{"formula": "tantalum", "sg": "Im-3m", "case": "kink in the [001]-directed step bounding the (110) terrace, calculated on vicinal (14 7 -1) with 7.0 Å wide terraces and a kink–kink distance of 11.5 Å, no reconstruction", "xc": "PBEsol", "kink relaxation energy (unrelaxed minus relaxed) [meV]": 2, "additional missing neighbours per kink compared with the unkinked step (within 3.41 Å)": 1}